Calculated properties

| Crystal | Symmetry | System | Method | Remark | Energy of substitution [eV] |
|---|---|---|---|---|---|
| A15 Nb3Al | Pm-3n | As substituting for Nb, 1 in 24 | PBEsol | - | -0.63 |
| W3MoS5Te3 | #156 | Sb-for-Te substitution (site 1 of 3), 1 out of 9 | vdW-DF3-opt2 | doubtful: it includes the strain energy of another functional's geometry | 0.61 |
| PdAl | #198 | Au-for-Pd substitution, 1 out of 16 | HSE06 | doubtful | 0.91 |
| WSeTe | Pmmn | P substituting for Se, 1 in 8 | SCAN+rVV10 | doubtful: it includes the strain energy of another functional's geometry | 1.14 |
| Sr2SnSe4 | #40 | Cl-for-Se substitution (4-fold site), 1 out of 16 | r2SCAN | - | -0.44 |
| Li3SrTa4O12 | Im-3 | Cu substituting for Li, 1 in 6 | PBEsol | - | 3.56 |
| Mg2Hg3Zn2Te7 | #1 | Ga-for-Zn substitution (site 1 of 2), 1 out of 4 | SevenNet-l3i5 (machine-learned potential) | - | 0.36 |
| kesterite-type Cu2ZnSnS4 | - | Au-for-Sn substitution, 1 out of 4 | HSE06 | doubtful: it includes the strain energy of another functional's geometry | 3.41 |
| SrLa2S2F4 | #139 | Ba-for-La substitution, 1 out of 10 | r2SCAN+rVV10 | - | 2.75 |
| IrGe4 | #152 | Y-for-Ir substitution, 1 out of 6 | SCAN | doubtful: it includes the strain energy of another functional's geometry | 2.07 |
| HfIrCu4 | F-43m | Sc substituting for Hf, 1 in 4 | HSE06 | doubtful: it includes the strain energy of another functional's geometry | 0.21 |
| stibnite Sb2S3 | Pnma | Zn substituting for Sb (5-fold site), 1 in 16 | HSE06+D3(BJ) | doubtful: it includes the strain energy of another functional's geometry | 0.52 |
| Sn2Si3C2Ge3 | #5 | Al-for-Sn substitution, 1 out of 6 | PBEsol | - | -0.37 |
| TiNbWAl5 | #123 | Ta-for-W substitution, 1 out of 4 | HSE06 | - | -1.21 |
| BaLa5Sb6 | #12 | Hf-for-La substitution (site 3 of 3), 1 out of 15 | r2SCAN+SOC | doubtful: it includes the strain energy of another functional's geometry | 1.82 |
| Ba2OsInO6 | #225 | Sr-for-Ba substitution, 1 out of 8 | MACE-MPA-0 (machine-learned potential) | not the ground state | 0.07 |